{"formula": "HgAg2LaSi", "sg": "I4mm, No. 107", "xc": "GGA-PBEsol", "density of states within about 0.2 eV of the Fermi level [states/eV per atom]": 0.455}
{"formula": "Sn2Ge5C", "sg": "Cmm2", "xc": "r²SCAN", "density of states within about 0.2 eV of the Fermi level [states/eV per atom]": 0.098}
{"formula": "Nb3TaC2N2", "sg": "P3m1, No. 156", "xc": "r²SCAN", "density of states within about 0.2 eV of the Fermi level [states/eV per atom]": 0.493}
{"formula": "InLaS2", "sg": "Pmma, No. 51", "xc": "r2SCAN+SOC", "density of states within about 0.2 eV of the Fermi level [states/eV per atom]": 0.329}
{"formula": "RuSrBa2O6", "sg": "I4/m, No. 87", "case": "biaxial ε∥ = -1.5%, (001) plane", "xc": "vdW-DF2", "remark": "not the ground state", "density of states within about 0.2 eV of the Fermi level [states/eV per atom]": 0.476, "spin polarisation near the Fermi level [%]": 94.92, "largest spin moment on one atom [μB]": 1.196}
{"formula": "Cd4Co", "sg": "I4/m", "case": "+2.25% biaxial strain in the (001) plane", "xc": "LDA", "density of states within about 0.2 eV of the Fermi level [states/eV per atom]": 0.498}
{"formula": "Sr2Mg2HfScAu4", "sg": "C222", "xc": "HISS+SOC", "density of states within about 0.2 eV of the Fermi level [states/eV per atom]": 0.680}
{"formula": "Ni5Zr", "sg": "Cmmm, No. 65", "xc": "AM05", "density of states within about 0.2 eV of the Fermi level [states/eV per atom]": 1.000}